Simulation summary

compound, symmetry, system, experiment, theory, remark, E_f [eV per atom]
orthorhombic BiInNi2, Pmn2_1, -, -, PET-OMat-S (machine-learned potential), -, 0.00
SbAsO4, P21/m, -, -, PBE+D3(BJ), -, -1.30
GaAl3PAs3, Pm, -, -, GGA-PBEsol, -, -0.42
trigonal GaIn2As3, P3m1, -, -, DFT-LDA, doubtful: it includes the strain energy of another functional's geometry, -0.22
orthorhombic ZnAl3Pd2Pt2, Fmm2, -, -, GGA-PBEsol, -, -0.84
orthorhombic ordered Ga0.5Al0.5As, Pmn2_1, -, -, SCAN, doubtful: it includes the strain energy of another functional's geometry, -0.49
rhombohedral Al2GaInO6, R3, -, -, DFT-LDA, -, -2.64
orthorhombic Al2GaSc2N5, Imm2, -, -, PET-OMat-S (machine-learned potential), -, -1.29
monoclinic Pt3Pd3SiGe2, Pm, -, -, GGA-PBEsol, -, -0.58
rhombohedral Bi5SbNi6, R32, -, -, SevenNet-l3i5 (machine-learned potential), -, -0.08
orthorhombic W3VTi2N6, Imm2, -, -, MACE-MPA-0 (machine-learned potential), -, -0.82
α-SnCsI3, -, -, -, rSCAN, -, -1.15
rhombohedral BiAg6SbSe6, R3, -, -, PET-OMAD-S+D3(BJ) (machine-learned potential), -, -0.06
Sn2Ge2S4Te3Se, -, nanosheet, -, GGA-PBEsol, doubtful: it includes the strain energy of another functional's geometry, -0.14
orthorhombic NbTi2Hf2C3N2, Imm2, -, -, GGA-PBEsol, -, -1.26
monoclinic Cd4S2TeSe, Pm, -, -, r²SCAN, doubtful: it includes the strain energy of another functional's geometry, -0.69
Mo2Se3Te, Pmm2, -, -, PBE+D3(BJ), -, -0.56
monoclinic ZnSn2O3, P2_1/m, -, -, PBE+D3(BJ), -, -1.21
monoclinic TiTa3Ge2Si6, C2, -, -, r²SCAN, -, -0.38
trigonal Ge18SnC5, P31m, -, -, SevenNet-l3i5 (machine-learned potential), doubtful: it relaxed to a cell whose proportions differ from the given one's by over 8%, 0.43
rhombohedral ZrHfN2Cl2, R3m, -, -, SevenNet-l3i5+D3(BJ) (machine-learned potential), -, -1.96
triclinic Hg10CdZnTe12, P1, -, -, PBEsol+D3, doubtful: it includes the strain energy of another functional's geometry, -0.13
1T-HfS2, P-3m1, -, -, DFT-LDA, -, -1.71
rhombohedral Al2CTe, R3m, -, -, GGA-PBEsol, -, 0.07
Ga2TeSe, -, sheet, -, revPBE+D3(BJ), doubtful: it includes the strain energy of another functional's geometry, -0.33
MnP-type NiSi, Pnma, -, formation enthalpy -85.3 kJ/mol (298 K), GGA-PBEsol, -, -0.59
Ca2Ge2Se3Te3, Cm, -, -, PET-OMAD-S (machine-learned potential), -, -0.67
monoclinic VTiNb2Se8, C2/m, -, -, GGA-PBEsol, -, -0.76
hexagonal MoHfN2, P-6m2, -, -, GGA-PBEsol, -, -1.13
monoclinic GaAl3Cd2S8, C2, -, -, GGA-PBEsol, -, -0.90
Ge2C3Si3, P3m1, -, -, SevenNet-0 (machine-learned potential), -, 0.24
orthorhombic LaP3O9, C222_1, -, -, SevenNet-l3i5 (machine-learned potential), -, -2.54